First-principles data

DFT-r2SCAN gives Be2N3Ta in Cmc2_1 a shear modulus of elasticity of 84 GPa and a modulus of elasticity in tension of 216 GPa.
r²SCAN+DMFT at 600 K with a fixed double counting, paramagnetic gives Ge2O10Ru3 in Cmmm (double counting: fixed, kelvin: 600) a PM-state E_gap (DMFT) of 0.0 eV, a largest long-lived local moment along one axis in paramagnetic DMFT of 0.62 μB and a largest DMFT instantaneous on-site magnetic moment (z component) of 1.63 μB.
r²SCAN+rVV10 predicts that Br2C12Pr in Fmmm has an enthalpy of formation of -0.36 eV per atom.
HSEsol gives As4Ba3GeMg in C2 an atomic volume of 30.1 Å^3/atom.
DFT-r2SCAN predicts that a (311)-oriented surface of Fe2Nb in Fd-3m has a work function φ of 4.23 eV.
DFT-r2SCAN predicts that B2Co2MoW in Pmn2_1 has an atomic volume of 10.1 Å^3/atom.
DFT-r2SCAN gives ScH2I in P21/c a shear modulus of elasticity of 12 GPa and a modulus of elasticity in tension of 28 GPa.
DFT-r2SCAN predicts that CoNi3Si8 in Pm-3m has a shear modulus of elasticity of 86 GPa and a modulus of elasticity in tension of 221 GPa.